Computed values

At the PBE0-D3(BJ)//ωB97X-D3(BJ) level, gaseous HfCl(OH)2 (name: chlorodihydroxohafnium) (remark: not checked against measurements) shows a vertical ionisation energy (VIE) of 7.18 eV, an adiabatic ionisation energy of 6.88 eV, an EA (vertical) of 0.53 eV, an adiabatic electron affinity EA_ad of 0.70 eV and a VDE of the anion of 1.19 eV.

At the r²SCAN + T-matrix and Boltzmann transport level, the Cuᵢ defect in MgO (magnesium oxide) (Fm-3m) (1×10²⁰ cm⁻³ of defects in the +1 charge state, neglecting phonon-carrier scattering) (remark: this method missed its lab check on dopants that give free carriers; the defect's scattering is probably a little low; may not be converged in the phonon mesh; rough, as an atom is too loosely held to be harmonic) shows a lattice thermal conductivity κL at 300 K with the defect modeled as a massless force-constant perturbation of 34.2 W m⁻¹ K⁻¹.

According to DFT-r2SCAN, V_Ta-mediated Sn_Ta diffusion in alpha-tantalum (path: the lowest for long-range travel) (remark: a rival form or path lies close; the same calculation in PBEsol missed its lab check) has a lowest principal value of the elastic dipole difference, saddle point minus orientation-averaged ground state (positive = expansive) of -3.7 eV, an intermediate principal value of the saddle-point elastic dipole tensor relative to the orientation-averaged ground state (positive = expansive) of 2.4 eV and a maximum eigenvalue of the elastic dipole difference P_saddle − ⟨Pgs⟩, with ⟨ ⟩ the average over orientations (positive = expansive) of 2.5 eV.

According to RPBE at r²SCAN's lattice, the (C_Si + C_O) complex in alpha-quartz silica (P3₂21) (charge 0, C1 symmetry, local vibrational mode: the highest of 3, shared by the defect's C and C) (remark: its lab check passed, but had no case like this) has a harmonic vibrational frequency of 1568 cm^-1.

At the r²SCAN molecular dynamics level, a PKA on the N sublattice of Si₃N₄ (silicon nitride) (β-Si₃N₄, site off the C3 axes, CN = 3 (Si), 182-atom cell, T = 0 K, E_PKA = 27.1 eV, initial velocity ∥ [-0.28 -0.4 0.68 1], 27° from a PKA→neighbor bond, impact parameter b = 0.5 Å to N at 2.8 Å along the path, one MD run) shows a time of maximum E_pot of 45.1 fs, a recoil atom displacement at peak potential energy of 3.96 Å, a minimum N–N distance reached in the cell of 1.37 Å, a d_min(N–Si) reached in the cell of 1.20 Å and a minimum Si–Si distance reached in the cell of 2.29 Å.

At the RPBE//rev-vdW-DF2 level, the reaction SiClCH3* → CH3* + SiCl* on Ir(111) (remark: not checked against measurements) shows an energy of reaction with all species adsorbed separately of -0.04 eV.

According to DFT-r2SCAN, V_O in a-Ga-Zn-O (Ga:Zn = 2:1) (remark: a learned potential made the glass; not checked against measurements) has a std. dev. over samples of the long-range hopping barrier from the deepest site, charge +2 of 0.25 eV.

According to r²SCAN+rVV10, a top Al atom (originally bonded to 3 F and 3 O) carrying 3 C2H5 (the surface has 3 F fewer) on fluorinated α-Al₂O₃(0001) with 10.2×10¹⁴ F/cm² (with surface reconstruction, 1.37 nm² surface cell) (remark: a state may be metastable; the starting site has a lower form; the surface has many rebuilt forms, and lower ones may exist) has a q_Bader(Al) of 2.41 e, a Q_Bader(ligands, total) of -2.25 e, an outward relaxation of the Al atom of 0.58 Å, a shortest bond length between the Al atom and the surface of 1.85 Å and a number of remaining Al–surface bonds of 1.

According to ωB97M-V//ωB97X-D3(BJ), gaseous Rh(cyclo[C(CH2CH2)CHCHCHCH])(chd) (chd: 1,3-cyclohexadiene) has a multiplicity of the most stable spin state of 2.

According to ωB97M-V/C-PCM//B3LYP-D4, the aqueous cleavage of the Si-Si bond of Si(OSiH3)3-SiH3 (a cluster model of silicon under its native oxide) by water (3 further explicit waters, in pure water, an alternative to the lowest path found, associative path) (remark: this method missed its lab check) has a ΔG‡(25 °C, largest rise from reactants or any earlier minimum) of 129.2 kJ/mol.

According to B2GP-PLYP-D3(BJ)//ωB97X-D3(BJ), the gas-phase dissociative electron attachment e⁻ + ZnH(hmds) → ZnH⁻ + hmds (hmds: bis(trimethylsilyl)amido) (remark: not checked against measurements) has a thermochemical reaction threshold ΔE(0 K) of 3.44 eV.

At the DFT-r2SCAN level, S on As's site at the Ga core of the 30° Shockley partial in GaAs (F-43m) (Burgers vector 1/6⟨112⟩, line along ⟨110⟩, glide plane (111), core structure: glide set, with its core atoms paired along the line, one defect per 16.0 Å of line) (remark: this method missed its lab check in Si; includes the potential of a charged line, which depends on the cell) shows a dislocation binding energy of the defect with charge +1, positive if attractive of 0.45 eV.

According to LAK on r²SCAN geometries, an O atom (bonded to 2 Ga and 1 Zn; 2.41 Å from the defect) at interstitial H (charge +1; as a hydroxyl; nearest metals Ga at 2.6 Å, Zn at 2.7 Å, In at 2.7 Å, In at 3.0 Å and In at 3.0 Å) in a-InGaZnO₄ (cooling rate 270 K/ps) (remark: such values missed their lab check; a learned potential made the glass; includes a lasting rearrangement of the glass) has a ¹⁷O QCC (C_Q) of 4.81 MHz.

At the DFT-r2SCAN level, RuAl (ruthenium aluminide) (Pm-3m) ([111] tensile test at a constant confining pressure of 4 GPa, other stresses relaxed, stress and strain measured from the hydrostatically compressed state) (remark: run without spin, though a magnetic state lies lower at the highest stress; past the first instability in r2SCAN) shows a ΔH at tensile strain ε = 15% of 197.0 meV per atom, a ΔH at tensile strain ε = 17.5% of 246.4 meV per atom, a ΔH at tensile strain ε = 20% of 295.5 meV per atom, a ΔH at tensile strain ε = 22.5% of 343.5 meV per atom, a ΔH at tensile strain ε = 25% of 391.0 meV per atom and a ΔH at tensile strain ε = 27.5% of 438.0 meV per atom.

At the RPBE//rev-vdW-DF2 level, the reaction Ta(N(CH3)2)4(NH)* → Ta(N(CH3)2)3(NH)* + N(CH3)2* on N-terminated ε-TaN(10-11) (remark: this method puts whole depositions too far uphill) shows an energy of reaction with all species adsorbed separately of -2.54 eV.

At the ωB97M-V/SMD//B3LYP-D4 with no outer waters level, aqueous [Zn(C10H12N2O8)]²⁻ (distorted octahedral, singlet, ligand bound by 2 amine N and 4 carboxyl O; ligand, in any protonation state: ethylenediaminetetraacetate) shows an IAO partial charge of Zn of 1.53 e and an intrinsic atomic orbital charge on the ethylenediaminetetraacetate ligand of -3.53 e.

According to r²SCAN+rVV10//rev-vdW-DF2, CH₃CH₂C* ⟶ CH₃CHC* + H* at the Al-terminated (110) facet of γ-phase TiAl (remark: not checked against measurements; the slab's lower magnetic state isn't used) has an energy of reaction with all species adsorbed separately of 0.00 eV.

According to PBEsol ΔSCF on r²SCAN geometries, an N atom (bonded to 5 Ti at 2.04 to 2.18 Å and 1 Hf at 2.68 Å; in the electrode's outer plane) in a stack of monoclinic HfO2(010) between TiN(001) electrodes (remark: atoms' shifts narrowly missed their lab check; one small model of the interface; the stack has a lower, rebuilt form) has a N 1s XPS peak position in binding energy (EF = 0, calibrated to one measured peak) of 397.15 eV, a ΔEB(N 1s) relative to the mean line inside the electrode of -0.11 eV, an initial-state component of the nitrogen 1s chemical shift from the mean peak position inside the electrode of -0.13 eV and a final-state (screening) contribution to the N 1s binding-energy shift, referenced to the electrode-interior average of 0.02 eV.

According to transition-state theory on HSE06-D3(BJ)//r²SCAN+rVV10, the reaction O-Hf(NMe2)3* → O-HfH(NMe2)2* + MeN=CH2 (β-hydride elimination; following O-H* + Hf(NMe2)4 → O-Hf(NMe2)3* + HNMe2; the grafted Hf is bonded to two O of the surface) on m-HfO₂(-111) surface with mixed hydroxylation, 2.3 bridging and 2.3 terminal OH per nm² (1.31 nm² simulation cell) (remark: not checked against measurements; the products lie above the transition state; the saddle may be that of another motion) has a log10 of the rate constant in s⁻¹ at 100 °C of -13.5, a log10 of the rate constant in s⁻¹ at 200 °C of -8.0, a log10 of the rate constant in s⁻¹ at 300 °C of -4.5 and a log10 of the rate constant in s⁻¹ at 400 °C of -1.9.

At the transition-state theory on rev-vdW-DF2//r²SCAN+rVV10 level, the reaction Mo(PhEt)2 → C16H19Mo* + H* (by C-H scission; Mo(PhEt)2 = bis(ethylbenzene)molybdenum) at a full inhibitor layer of bis(dimethylamino)dimethylsilane (bound by SiMe2(NMe2)2 → SiC4H12N* + C2H6N*; 1.3 per nm²) on bare W(110) (1.48 nm² cell, gas at 10 Pa) (remark: not checked against measurements; a structure isn't fully relaxed; assumes that the H is carried off; the inhibitors move aside, over an unknown barrier; with estimated vibrations) shows a log10(r_net / s⁻¹) per site at 150 °C, competing reactions neglected of -7.6, a log10(r_net / s⁻¹) per site at 250 °C, competing reactions neglected of -6.7 and a log10(r_net / s⁻¹) per site at 350 °C, competing reactions neglected of -6.1.

According to ωB97X-D3(BJ), gaseous SiMe3(OH) (name: hydroxytrimethylsilane) has a Hirshfeld charge on Si of 0.44 e, a charge per CH3 ligand (Hirshfeld) of -0.10 e and a sum of Hirshfeld atomic charges over the OH ligand of -0.17 e.

At the r²SCAN+rVV10 level, P21/c Hf₀.₅Zr₀.₅O₂ with 6.25% of the cations replaced by Ca, charge-balanced by O vacancies at 3.12% site concentration (epitaxially strained to the (111) plane of the polar phase at +2% biaxial strain, in its own lowest-energy orientation, single Hf₁₅Zr₁₅Ca₂O₆₂ SQS) shows a cell volume normalised by the number of cation sites of 33.89 Å³ and an average in-plane stress (positive = tensile, negative = compressive) of -2.1 GPa.

At the RPBE on rescaled r²SCAN geometries level, a freestanding 1.77 nm (110) film of Cu (copper) (Fm-3m) (number of atomic layers: 14, T: 300 K, transport axis: [001]) (remark: not checked against measurements) shows a ballistic electrical conductance per unit transverse length of 21.4 G₀/nm, a specific ballistic conductance Gb/A of 0.912 ×10¹⁵ S/m², a ballistic conductance per unit area relative to bulk of 0.867 and a ratio of electrical conductivity to that of the bulk for a common constant relaxation time of 0.758.

According to TASK, L12 NbRu₃ (Pm-3m) (remark: not checked against measurements) has a ballistic conductance per unit area across the (001) plane of 1.54 ×10¹⁵ S/m², a ballistic conductance per unit area across the (110) plane of 1.53 ×10¹⁵ S/m², a ballistic conductance per unit area across the (111) plane of 1.56 ×10¹⁵ S/m² and an average Sharvin conductance per unit area over all plane orientations of 1.55 ×10¹⁵ S/m².

At the r²SCAN on HSE06 geometries level, the (V_Si + B_Si) complex in diamond cubic silicon (charge 0, spin 1/2, about Cs symmetry, nucleus: Si with 3 Si at 2.37 to 2.47 Å, 3.7 Å from the atom with the most spin, mean of 2 alike) shows a ∫(ρ↑ − ρ↓) dV over the atom's Voronoi cell of 0.036 electrons.

At the r²SCAN+rVV10 level, Nb-substituted orthorhombic Pca2_1 ZrO₂ (Nb on 12.5% of cation sites) compensated by vacancies on 3.12% of cation sites (fully relaxed (zero stress), one Zr₂₇Nb₄O₆₄ SQS realization, single ferroelectric domain, Voigt axes 1 ∥ long lattice vector and 3 ∥ P counted from fluorite) shows a clamped-ion piezoelectric constant e33 of 0.64 C m⁻², a relaxed-ion minus clamped-ion piezoelectric constant e33 of -2.81 C m⁻² and an elastic constant C33 without internal-strain relaxation of 419 GPa.

At the ωB97M-V//ωB97X-D3(BJ) level, the gas-phase reaction SnH₃(OH)⁻ → SnH₃ + OH⁻ (remark: not checked against measurements; the ion is at best metastable) shows a reaction energy for dissociation at 0 K of 2.03 eV.

According to LAK on r²SCAN geometries, a Zn atom (bonded to 4 O; 3.90 Å from the defect) at interstitial H (charge -1; as a hydroxyl; nearest metals Zn at 2.2 Å, Zn at 2.7 Å, In at 2.7 Å, Zn at 2.7 Å and Zn at 2.8 Å) in amorphous In-Ga-Zn oxide (In:Ga:Zn = 1:1:4) (remark: such values missed their lab check; a learned potential made the glass; it may ionize in a larger cell; metals trap two of the electrons, and in HSE06 such forms are almost never as stable as charge +1) has a ⁶⁷Zn quadrupolar coupling constant C_Q of -13.6 MHz.

According to ωB97M-V/SMD//B3LYP-D4, the Si(GeH₃)(OH)₂-GeH₃ + HF₂⁻ + NH₄⁺ reaction (aqueous, Si-Ge cleavage, SiGe cluster model) (associative reaction path, 1 M etchant as a preformed complex, 3 added explicit waters) (remark: this method missed its lab check) has an electronic energy of the exit-channel complex relative to the separated-reactant asymptote of -151.3 kJ/mol.

According to optB88-vdW//rev-vdW-DF2, SiClOH(a) → OH(a) + SiCl(a) at the Si-terminated MoSi₂(112) surface, tetragonal polymorph (remark: the same calculation in rev-vdW-DF2 missed its lab check; the surface itself rearranges) has an ETS − EIS, with the adsorbed reactant as initial state of 0.42 eV.

At the DFT-r2SCAN level, an O atom (bonded to 2 In, 1 Ga and 1 Zn; 2.22 Å from the defect) at interstitial H (charge -1; as a hydroxyl; nearest metals Zn at 2.4 Å, Zn at 2.5 Å, In at 2.6 Å, In at 2.6 Å and In at 3.1 Å) in amorphous InGaZnO_x (In/Ga/Zn molar ratio 5/1/6) (remark: not checked against measurements; a learned potential made the glass; it may ionize in a larger cell; metals trap two of the electrons, and in HSE06 such forms are almost never as stable as charge +1; includes a lasting rearrangement of the glass; without the cell's charged background, about 0.2 eV higher per unit of positive charge; with the core hole its sign may differ) shows an O 1s binding energy shift in the initial-state approximation, relative to the O mean in the pristine film of 0.26 eV and an initial-state O 1s core-level shift (CLS) from the same atom's binding energy in the pristine structure of 0.01 eV.

According to optB88-vdW//rev-vdW-DF2, SiHN(CH₃)₂ on CsCl-type RuSi(110) terminated by both Ru and Si (remark: the same calculation in rev-vdW-DF2 missed its lab check) has a formation energy (gas-phase reference states: CH₄, NH₃, SiH₄, H₂) of 0.07 eV.